Calculated properties

We ran HSE06 on NaBiF₆ (sodium bismuth fluoride) (space group Fm3̄m) and found that its computed largest energy gap near the Fermi level is 5.398 eV and its computed HOMO-LUMO gap is 5.087 eV.

We ran PBEsol on orthorhombic O₃SrZr (space group Pnma) and found that its computed min. direct gap is 3.788 eV.

We ran PBEsol on PbSSeSn (space group R3m) (remark: without LO-TO splitting) and found that its highest Γ-point phonon frequency is 185 cm-1.

When the (10-10) surface of TiZr2N3 (space group P-3m1) (5.5 Å film) is calculated with PBE, the specific surface energy is 2.5 J m-2.

When a sheet of graphite (C) (space group P6₃/mmc) (number of layers: 2) is calculated with rev-vdW-DF2, the cleaving energy is 0.4 J m-2.

When the (100) facet of YSc₂InN₄ (yttrium scandium indium nitride) (space group I4̄m2) (11.6 Å thick layer) is calculated with PBEsol, the electron affinity (EA) is 2.8 eV.

When Si substituting for P in Ga2PSb (space group P-4m2) (1 in 8) is calculated with PBE, the computed HOMO-LUMO gap is 0.000 eV.

When a sheet of ZrSn2Se5S is calculated with r2SCAN, the ionization potential is 6.3 eV.

We ran MACE-MPA-0 (machine-learned potential) on the (010) surface of TiSi (space group Cmmm) (4.1 Å film) and found that its specific surface energy is 1.2 J m-2.

We ran LDA on AlIn₇S₃Se₃Te₂ (space group P3m1) and found that its atomic volume is 28 Å³ per atom.

When substitutional molybdenum on the tungsten site (MoW) in scheelite CaO₄W (1 of 4 replaced) is calculated with PBE (remark: doubtful), the energy of substitution is 0.5 eV.

When a Cd₂SSe(112̄0) slab (space group P3m1) (8.4 Å thick layer) is calculated with PBEsol, the specific surface energy is 0.3 J m-2.

We ran PBE on a NiAs-type CuSn(101̄0) slab (14.2 Å thick layer) and found that its WF is 4.2 eV.

We ran LDA+SOC on a sheet of TiAsI (space group P3m1) (1 layer) (remark: doubtful) and found that its ionization potential is 5.5 eV.

When the (10-10) surface of PdCo2Si6 (space group P-3m1) (6.5 Å film) is calculated with r2SCAN, the specific surface energy is 1.8 J m-2.

When CoGe₂Ni₃Si₂ (space group Pm) is calculated with PBEsol, the E_f is -0.5 eV atom⁻¹.